DFT results

fresnoite (Ba₂TiSi₂O₈), aluminum at the silicon position / HSE06 hybrid DFT / (+/-) level relative to the valence band maximum: 1.23 eV / (+/-) level's depth below the conduction band minimum: 4.62 eV
Bi₃Ga₅O₁₂ (bismuth gallium oxide) in Ia3̄d, #230, vacancy on the oxygen sublattice / DD-RSH-CAM (remark: further charges may be stable) / (2+/0) level relative to the valence band maximum: 2.98 eV / (2+/0) level's depth below the conduction band minimum: 2.18 eV
BaMnB₂O₅(001) surface in P2₁/c, #14, top layer Mn, then O, from the bulk band edges / HSE06 hybrid DFT / electron affinity χ: 1.07 eV
beta-gallium selenide in P6₃/mmc, #194, self-trapped electron / r²SCAN+rVV10 (remark: no self-trapped carrier was found) / trapping energy: 0.00 eV
Tl3Cu3Ta2S8 in C2, Ta vacancy, in the growth that favours it most / r²SCAN+rVV10 with HSE06 band edges (remark: further charges may be stable) / formation energy at the VBM for charge state +3: 0.94 eV / formation energy at the VBM for charge state +1: 0.73 eV / formation energy at the VBM for charge state 0: 1.33 eV / formation energy at the VBM for charge state -1: 2.43 eV / formation energy at the VBM for charge state -2: 4.01 eV / formation energy at the VBM for charge state -3: 5.43 eV
1T-hafnium diselenide, nitrogen at the selenium position, growth conditions most conducive to defect formation / r²SCAN+rVV10 with HSE06 band edges / energy of defect formation with the Fermi level at the gap centre: 0.63 eV
β-Si3N4 in P63/m, Si vacancy / r²SCAN with HSE06 band edges / (3-/4-) level relative to the valence band maximum: 3.59 eV / (3-/4-) level's depth below the conduction band minimum: 2.18 eV
Sr-Ir-In compound SrIrIn₆ in Pmma, #51, (100) surface plane, top layer a half layer of In, then In / r2SCAN meta-GGA / mean specific surface energy: 0.80 J m-2 / average tensile surface stress (τ11 + τ22)/2: 0.4 N/m
K2Te in Fm-3m, F on Te's site / DD-RSH-CAM / (+/0) level relative to the valence band maximum: 2.99 eV / (+/0) level's depth below the conduction band minimum: 1.25 eV / (0/-) level relative to the valence band maximum: 3.91 eV / (0/-) level's depth below the conduction band minimum: 0.33 eV
ZnBeSi₂N₄ in I4̄, #82, vacancy on the zinc sublattice / r²SCAN with HSE06 band edges / spectral width of the emission at T = 300 K (e⁻ capture, initial q = -1): 0.64 eV
SrY2O4 in Pnma, O vacancy, site 4c at 0.49 0.25 0.28 / HSE06 hybrid DFT (remark: further charges may be stable) / (2+/+) level relative to the valence band maximum: 3.03 eV / (2+/+) level's depth below the conduction band minimum: 2.31 eV / (+/0) level relative to the valence band maximum: 4.24 eV / (+/0) level's depth below the conduction band minimum: 1.10 eV
TeO2 in Fdd2, O and Te on each other's sites, charge: 0 / r2SCAN meta-GGA (remark: ends as another defect, in which an exchanged atom lies far from the site that it was given) / antisite pair formation energy (nearby sites): 5.89 eV
Zr₆CoAs₂ (zirconium cobalt arsenide) in P6̄2m, #189, (101̄0) surface plane, top layer Zr, then As / r2SCAN meta-GGA / outward relaxation of surface Zr atoms relative to the slab center: -0.28 Å
BaGe(AsO₄)₂(100) surface in C2/m, #12, top layer O, then O and As, from the bulk band edges / HSE06 hybrid DFT / ionization potential (IP): 10.01 eV
BeZnSn₂As₄ (beryllium zinc tin arsenide) in I4̄, #82, aluminum at the beryllium position / DD-RSH-CAM / (+/0) level relative to the valence band maximum: 1.22 eV / (+/0) level's depth below the conduction band minimum: 0.00 eV
Ag₂CdSiTe₄ in I4̄2m, #121, cadmium-on-silver antisite defect / r²SCAN+rVV10 with HSE06 band edges / (+/0) level relative to the valence band maximum: 1.10 eV / (+/0) level's depth below the conduction band minimum: 0.01 eV
AgGaTeSe(110) surface in Cc, #9, top layer Se, then Ga, from the bulk band edges / HSE06 hybrid DFT / ionization potential (IP): 5.83 eV
BaMo₄O₈(PO₄)₂ in I4̄2m, #121, interstitial barium / r²SCAN with HSE06 band edges (remark: further charges may be stable) / PL band width W(300 K) for hole capture by the +1 state: 0.39 eV
SmZn2Al2 in I4/mmm, (001) surface, ending in Zn over 2 Al / r2SCAN meta-GGA / vacuum work function: 3.91 eV
yttrium indium oxide in P6₃cm, #185, indium-on-yttrium antisite defect, on the 4b lattice site, (x, y, z) = (1/3, 2/3, 0.04) / r²SCAN with HSE06 band edges / (+/0) level relative to the valence band maximum: 0.61 eV / (+/0) level's depth below the conduction band minimum: 2.96 eV
monoclinic zirconia in P2₁/c, #14, silicon-vacancy pair (Si_Zr–V_Zr) / r2SCAN meta-GGA (remark: the host may rearrange around Si_Zr–v_Zr(0); the host may rearrange around v_Zr(0); v_Zr can rearrange into a lower defect) / Eb (positive = bound) for (Si_Zr-V_Zr)× formed from Si_Zr× + V_Zr×: 0.92 eV
wurtzite-derived Mg₂SbN₃, antimony-on-magnesium antisite defect, host decomposition products as atomic reservoirs / r²SCAN with HSE06 band edges (remark: further charges may be stable) / formation energy at the VBM for charge state +3: -2.03 eV / formation energy at the VBM for charge state +2: -0.61 eV / formation energy at the VBM for charge state +1: 1.02 eV / formation energy at the VBM for charge state 0: 3.68 eV
KNaFeSi4O10 in P-1, (001) surface, ending in O over O and NaFe, from the bulk band edges / HSE06 hybrid DFT / electron affinity χ: 2.18 eV
HgP₂ (mercury phosphide) in P4₃2₁2, #96, sulfur at the phosphorus position, 8b site (0.02, 0.02, 0.63) / r²SCAN with HSE06 band edges / PL band width W(300 K) for hole capture by the -1 state: 0.38 eV